First-principles data

Within LDA, a (100) slab of ZnBaAsF (space group P4/nmm) (8.4 Å slab) is found to have an E_vac − E_VBM of 3.81 eV.

PdSe2 (space group Pa-3) was studied in PET-OMAD-S (machine-learned potential), where its E_f equals -0.30 eV per atom.